First-principles data

- monoclinic Cd1 Mg2 O3 (space group Cc): DFT (PBEsol) computed widest DOS gap near the Fermi level E_F 1.668 eV, computed E_gap (HOMO-LUMO) 1.668 eV
- monoclinic Ga1 In7 P6 Sb2 (space group Cm), Va_P^{0} center (site 4 of 4), 32-site supercell: HSE06 hybrid DFT computed widest DOS gap near the Fermi level E_F 0.597 eV, computed E_gap (HOMO-LUMO) 0.000 eV
- monoclinic Al1 N4 Sc1 Y2 (space group C2/m), Zr_Y center, 1 of 8 replaced: HSE06 hybrid DFT computed widest DOS gap near the Fermi level E_F 1.218 eV, computed E_gap (HOMO-LUMO) 0.000 eV
- monoclinic Mg3 S5 Se1 Zn3 (space group Cm), Zn_Mg^{0} center (next to 4 S), 36-site supercell: HISS computed widest DOS gap near the Fermi level E_F 4.057 eV, computed E_gap (HOMO-LUMO) 4.057 eV
- orthorhombic Ba1 Cu1 Se3 Y1 (space group Cmcm): DSH computed widest DOS gap near the Fermi level E_F 2.501 eV, computed E_gap (HOMO-LUMO) 2.501 eV
- tetragonal Ag1 Bi1 O8 W2 (space group I-4): GW (G₀W₀@r2SCAN) computed widest DOS gap near the Fermi level E_F 4.223 eV, computed E_gap (HOMO-LUMO) 4.223 eV
- monoclinic Pt1 S6 Sn1 Zr1 (space group Cm), Va_Sn^{0} center, 36-site supercell: r2SCAN+rVV10 computed widest DOS gap near the Fermi level E_F 0.759 eV, computed E_gap (HOMO-LUMO) 0.759 eV
- HgZn3S2Se2 (space group P3m1), neutral Hg-on-Se antisite (site 3 of 4), 48-atom cell: B3LYP computed widest DOS gap near the Fermi level E_F 1.273 eV, computed E_gap (HOMO-LUMO) 1.273 eV
- trigonal S1 Se2 Zn3 (space group P3m1), H_i^{0} center, 36-site supercell: DD-PBE0 computed widest DOS gap near the Fermi level E_F 1.205 eV, computed E_gap (HOMO-LUMO) 1.039 eV, net spin magnetic moment per cell 1 Bohr magnetons, max. atomic spin moment m_s 0.146 Bohr magnetons
- hexagonal perovskite Ba5Nb4O15, Bi_Nb center (6-fold site), 1 of 4 replaced: PBEsol0 computed widest DOS gap near the Fermi level E_F 4.041 eV, computed E_gap (HOMO-LUMO) 4.041 eV [experimental value: undoped Ba5Nb4O15 (layered perovskite, P-3m1): band gap = 3.85 eV]
- FePS (space group P21/c), Mn substituting for Fe, 1 in 12: r2SCAN meta-GGA computed widest DOS gap near the Fermi level E_F 0.438 eV, computed E_gap (HOMO-LUMO) 0.438 eV [experimental value: undoped FePS (arsenopyrite type, P21/c): band gap = 0.25 eV (ceramic, thermal gap, from resistivity above 500 K, resistivity vs temperature)]
- Ba4B2N4O (space group Cmce), Ga substituting for B, 1 in 8: HSE06 hybrid DFT computed widest DOS gap near the Fermi level E_F 3.683 eV, computed E_gap (HOMO-LUMO) 3.683 eV
- S3 Se3 Ti1 Zr2, Ta_Zr center (next to 3 S and 3 Se) in a sheet, 1 of 6 replaced: HISS (remark: doubtful: the run may have ended in a false, metastable or unconverged electronic or spin state) computed widest DOS gap near the Fermi level E_F 1.085 eV, computed E_gap (HOMO-LUMO) 1.085 eV, max. atomic spin moment m_s 0.790 Bohr magnetons
- monoclinic Cd3 S3 Se1 Zn1 (space group Cm), Ga_Zn center, 1 of 4 replaced: HSE06 hybrid DFT computed widest DOS gap near the Fermi level E_F 1.514 eV, computed E_gap (HOMO-LUMO) 0.000 eV
- monoclinic Al1 Cl1 S1 (space group P2_1/m), Si_Al center, 1 of 8 replaced: B3LYP computed widest DOS gap near the Fermi level E_F 2.510 eV, computed E_gap (HOMO-LUMO) 1.551 eV, net spin magnetic moment per cell 1 Bohr magnetons, max. atomic spin moment m_s 0.233 Bohr magnetons
- triclinic Al1 Ga2 P1 Sb2 (space group P1), Al_Ga^{0} center (site 2 of 4), 36-site supercell: HSE06 hybrid DFT computed widest DOS gap near the Fermi level E_F 0.962 eV, computed E_gap (HOMO-LUMO) 0.962 eV